compound & space group & case & theory & remark & result \\
\hline
orthorhombic Ti$_3$B$_4$ & Immm & single-crystalline, specularity parameter p = 0, average over crystal orientations & RPBE + a Boltzmann size-effect model & not checked against measurements; its bulk resistivity comes from a calculation that missed its lab check & line resistivity at 295 K (5 nm CD, aspect ratio 1) 50.2 micro-ohm cm; line resistivity at 295 K (10 nm CD, aspect ratio 1) 32.8 micro-ohm cm; line resistivity at 295 K (20 nm CD, aspect ratio 1) 24.0 micro-ohm cm; line resistivity at 295 K (50 nm CD, aspect ratio 1) 18.8 micro-ohm cm \\
D022 TaNi3 & I4/mmm & (001) top surface, current in that plane and perpendicular to [100], single crystal with fully diffuse surfaces & r2SCAN + a Boltzmann size-effect model & not checked against measurements; its bulk resistivity comes from a calculation that missed its lab check & line resistivity at 295 K (5 nm CD, aspect ratio 1) 24.7 micro-ohm cm; line resistivity at 295 K (10 nm CD, aspect ratio 1) 17.4 micro-ohm cm; line resistivity at 295 K (20 nm CD, aspect ratio 1) 13.2 micro-ohm cm \\